First-principles data

crystal; system; theory; remark; result
m-phase ZrO2(010) film between TiN(001) contacts; "Al on Zr's site (2.4 Å into the monoclinic ZrO2(010) from the electrode's outer plane; nearest its centre are Al at 0.0 Å, O at 1.8 Å and O at 1.9 Å) in a stack"; PBEsol on r²SCAN geometries; "atoms' shifts narrowly missed their lab check; one small model of the interface; the stack has a lower, rebuilt form; includes a wider rearrangement of the stack; the stack's own moments are left out"; "defect-induced Ti 2p core-level binding energy shift (initial-state approximation, mean of 2 atoms at 3.1 Å from the defect centre) -0.03 eV; defect-induced initial-state Zr 3d core-level shift for one atom 3.1 Å from the defect center -0.05 eV; initial-state Ti 2p BE shift due to the defect for the atom with the lower of 2 distinct values 3.2 Å from its center -0.01 eV; initial-state Ti 2p core-electron binding energy shift (ΔCEBE) induced by the defect on one atom lying 3.2 Å from its centre, the higher in value of 2 classes at that radius 0.10 eV; defect-induced initial-state O 1s core-level shift for one atom 3.4 Å from the defect center -0.07 eV; defect-induced initial-state Zr 3d core-level shift for one atom 3.6 Å from the defect center 0.10 eV"
orthorhombic-phase Hf0.5Zr0.5O2 with TiN(111) top and bottom electrodes and 5.6 O atoms added per nm²; "interstitial O (1.5 Å into the orthorhombic Hf0.5Zr0.5O2 from the electrode's outer plane that the polarization points away from; nearest its centre are O at 0.0 Å, Ti at 2.0 Å and Zr at 2.2 Å) in a stack"; PBEsol on r²SCAN geometries; "atoms' shifts narrowly missed their lab check; one small model of the interface; the oxide has a head-to-head domain wall; includes a wider rearrangement of the stack; atoms move off their sites"; "defect-induced initial-state Ti 2p core-level shift for one atom 2.0 Å from the defect center -0.01 eV; defect-induced initial-state Zr 3d core-level shift for one atom 2.2 Å from the defect center -0.18 eV; defect-induced initial-state Ti 2p core-level shift for one atom 2.2 Å from the defect center 0.07 eV; defect-induced initial-state Zr 3d core-level shift for one atom 2.3 Å from the defect center -0.41 eV; initial-state O 1s BE shift due to the defect for the atom with the lower of 2 distinct values 2.5 Å from its center -1.06 eV; initial-state O 1s core-electron binding energy shift (ΔCEBE) induced by the defect on one atom lying 2.5 Å from its centre, the higher in value of 2 classes at that radius -0.21 eV"